Computed values

PET-OMat-S (machine-learned potential) gives TaWCo₄ (space group P-6m2) an isotropic shear modulus μ (Hill approximation) of 103.5 GPa, a Hill Young's modulus EH of 269.0 GPa, a C11 of 394.7 GPa, a C12 of 146.6 GPa, a C13 of 140.4 GPa and a C33 of 375.2 GPa.

MACE-MPA-0+D3(BJ) (machine-learned potential) gives TiSiN₂O (space group Cc) (remark: doubtful: it relaxed to a cell whose proportions differ from the given one's by over 8%) an isotropic shear modulus μ (Hill approximation) of 51.20 GPa, a Hill Young's modulus EH of 132.3 GPa, a highest phonon frequency at q = 0 for the cell used in the calculation of 929.0 cm-1, a Poisson's ratio (Hill) of 0.292, a longitudinal sound velocity vl (polycrystalline) of 7.646 km s⁻¹ and a transverse wave speed cT in a polycrystalline solid of 4.147 km s⁻¹.

MACE-MPA-0 (machine-learned potential) predicts that ordered RuP₀.₅Sb₀.₅ (space group Pmn2₁) has an isotropic shear modulus μ (Hill approximation) of 62.60 GPa and a Hill Young's modulus EH of 166.1 GPa.

PBE+D3(BJ) predicts that Sr₂CaPbO (space group P4/mmm) (remark: doubtful) has an isotropic shear modulus μ (Hill approximation) of 38.98 GPa, a Hill Young's modulus EH of 92.13 GPa, a Poisson's ratio (Hill) of 0.182, a longitudinal sound velocity vl (polycrystalline) of 4.201 km s⁻¹, a transverse wave speed cT in a polycrystalline solid of 2.620 km s⁻¹ and an elastic Debye temperature θD of 291.4 K.